{"compound": "MnIn₂SnO₆", "space_group": "R3", "system": "-1.5% equibiaxial strain in (101̄0)", "method": "PET-OMat-S (machine-learned potential)", "V/N [Å^3/atom]": 12.7}
{"compound": "CaPt₂AlSn", "space_group": "P4/nmm", "system": "ε_[110] = -1%, uniaxial", "method": "CHGNet 0.3.0 (machine-learned potential)", "V/N [Å^3/atom]": 20.6}
{"compound": "Fe₅Ni₆Ge", "space_group": "Immm", "method": "SOGGA11", "magnetization M [μ_B/atom]": 1.29}
{"compound": "NbNi2Al8", "space_group": "Immm", "system": "+3% biaxial strain in the (100) plane", "method": "r2SCAN+rVV10", "V/N [Å^3/atom]": 15.2}
{"compound": "W₂Ni₂AgAu", "space_group": "Imma", "system": "at the lattice parameters of W₂Pt₂AgAu", "method": "DFT-PBEsol", "N(E) within ~0.4 eV of EF [states/eV per atom]": 0.549}
{"compound": "TaFeNi₂", "space_group": "P4/mmm", "method": "PBEsol+DMFT", "largest persistent d-electron local moment in the paramagnet [μ_B]": 0.627, "largest instantaneous d-shell magnetic moment [μ_B]": 1.812, "quasi-particle mass in units of the bare band mass": 1.657}
{"compound": "Hf₂TiSiO₈", "space_group": "P2/m", "system": "3 GPa", "method": "DFT (r2SCAN)", "mh* (harmonic average over directions) [m_0]": 1.837}
{"compound": "C₁₁H₁₇NO₃", "space_group": "P1", "system": "ε_[001] = -1.5%, uniaxial", "method": "rVV10", "remark": "doubtful", "average electron effective mass [m_0]": 4.96}